Simulation summary

MACE-MPA-0 (machine-learned potential) gives monoclinic Bi2Ba in C2/m an energy relative to the P21/m structure of 56.23 meV/atom. rev-vdW-DF2 predicts that rhombohedral KHCl2 in R-3m has an energy relative to the P21/m structure of 10.44 meV/atom. DFT-r2SCAN predicts that SrYAuS3 in Cmcm has an energy relative to the P21/m structure of 4.51 meV/atom. OFR2 predicts that tetragonal CuNiLa2 in P4/mmm (remark: doubtful: it includes the strain energy of another functional's geometry) has an energy relative to the P21/m structure of 77.03 meV/atom. HSEsol gives rhombohedral AgAu in R-3m (remark: doubtful: it includes the strain energy of another functional's geometry) an energy relative to the P21/m structure of 7.45 meV/atom.